CuAgY2Cl8 [P-4] was studied in PW91 (remark: doubtful), where its hole mass (harmonic mean over directions) equals 3.736 m_e.